Compound, Symmetry, experiment, Theory, Result
SiS, Pnma, SiS (phase not stated): density = 1.85 g/cm³, rev-vdW-DF2, density 2.76 g/cm³; energy above competing phases 213 meV/atom; states at Fermi level 0.05 per eV per atom
low-cristobalite AlPO4, C2221, "density = 2.28 g/cm³ (orthorhombic (pseudotetragonal), calculated from X-ray cell)", r²SCAN+U, density 2.30 g/cm³; energy above competing phases 7 meV/atom
Sc3Te4, R3m, -, r²SCAN+rVV10, density 5.33 g/cm³; cohesive energy 4.61 eV/atom; states at Fermi level 0.344 per eV per atom
tetragonal lithium copper silicide LiCu₅Si₂, P4/mmm, -, GGA-PBEsol, density 6.87 g/cm³; states at Fermi level 0.22 per eV per atom
tetragonal TmCoIn₅ intermetallic, P4/mmm, -, GGA-PBE, density 8.51 g/cm³; energy above competing phases 1 meV/atom; states at Fermi level 0.39 per eV per atom
monoclinic cesium nickel chloride Cs₅Ni₂Cl₉, C2/m, -, r²SCAN+U, density 3.46 g/cm³
monoclinic LiNiFeV₂O₈, Cm, -, r²SCAN+U, density 4.01 g/cm³; energy above competing phases 15 meV/atom
rhombohedral La₂Al₃I₁₂Br₃, R32, -, r²SCAN, density 2.59 g/cm³; energy above competing phases 19 meV/atom; cohesive energy 3.16 eV/atom
monoclinic Ba₂SiSe₄, P2₁/m, "density = 4.9 g/cm³ (monoclinic, calculated from X-ray cell)", r²SCAN+rVV10, density 4.89 g/cm³; energy above competing phases -83 meV/atom; cohesive energy 4.59 eV/atom
L12 FePt₃, -, "density = 18.41 g/cm³ (isoferroplatinum, calculated from X-ray cell)", r²SCAN, density 18.17 g/cm³; states at Fermi level 0.72 per eV per atom
UIrSi, Cmcm, -, r²SCAN, density 13.28 g/cm³; cohesive energy 6.58 eV/atom; states at Fermi level 0.694 per eV per atom
rhombohedral Sc₂CS, R3̄m, -, r²SCAN+rVV10, density 3.67 g/cm³; cohesive energy 6.39 eV/atom; states at Fermi level 0.032 per eV per atom
tuite (tricalcium phosphate), -, "density = 3.462 g/cm³ (γ (tuite structure), synthetic, directly measured density); Ca3(PO4)2 (phase not stated): cohesive energy = 7278 kJ/mol (298.15 K, enthalpy of atomisation at 298 K)", r²SCAN, density 3.48 g/cm³; cohesive energy 5.87 eV/atom
orthorhombic CdBrF, Imma, -, r²SCAN, density 5.06 g/cm³; energy above competing phases 54 meV/atom; cohesive energy 2.82 eV/atom
cubic CaEu₃Sb₃Te, Pm3̄m, -, r²SCAN, density 6.08 g/cm³; energy above competing phases 127 meV/atom; cohesive energy 3.56 eV/atom; states at Fermi level 1.40 per eV per atom
orthorhombic CuHg₂Te₂I, Cmc2₁, -, r²SCAN+rVV10, density 7.23 g/cm³; energy above competing phases 35 meV/atom; cohesive energy 2.19 eV/atom
trigonal PbMg(TeO₃)₂, P3m1, -, r²SCAN, density 5.23 g/cm³; energy above competing phases 98 meV/atom; cohesive energy 4.08 eV/atom
tetragonal NaNH₂ (sodium amide), I4̄, "NaNH2 (orthorhombic, Fddd): density = 1.39 g/cm³", r²SCAN, density 1.32 g/cm³; energy above competing phases 20 meV/atom; cohesive energy 3.03 eV/atom
rhombohedral thallium dysprosium selenide TlDySe₂, R3̄m, "density = 7.44 g/cm³ (α-NaFeO2 type, X-ray)", r²SCAN+rVV10, density 7.65 g/cm³; energy above competing phases -58 meV/atom
Sc4Ir11B5, P4/m, -, GGA-PBE, density 14.33 g/cm³; energy above competing phases 37 meV/atom; cohesive energy 7.09 eV/atom; states at Fermi level 0.60 per eV per atom
LiPdS, P4/nmm, -, r²SCAN, density 5.16 g/cm³; cohesive energy 3.51 eV/atom; states at Fermi level 0.554 per eV per atom
orthorhombic potassium mercury selenide K₂HgSe₂, Ibam, -, r²SCAN, density 4.42 g/cm³; energy above competing phases 15 meV/atom; cohesive energy 2.44 eV/atom
tetragonal gadolinium zirconium carbide GdZr₄C₅, P4/nmm, -, r²SCAN, density 7.04 g/cm³; energy above competing phases 110 meV/atom; cohesive energy 7.25 eV/atom; states at Fermi level 0.32 per eV per atom
orthorhombic barium bismuth hydride Ba₂BiH, Pnma, -, r²SCAN+rVV10, density 6.38 g/cm³; energy above competing phases 24 meV/atom; cohesive energy 3.36 eV/atom